First-principles data

| formula | space group | method | remark | volume [Å³ per atom] |
|---|---|---|---|---|
| Li2AgAsSeS3 | Cm | MACE-MPA-0 (machine-learned potential) | - | 22.5 |
| LuMn2Sn2 | I4/mmm | PBEsol | not the ground state | 20.2 |
| CrNi5 | Cmmm | LDA | doubtful | 10.1 |
| Au2Ag2Sn | C2/c | PET-OMat-S (machine-learned potential) | - | 19.2 |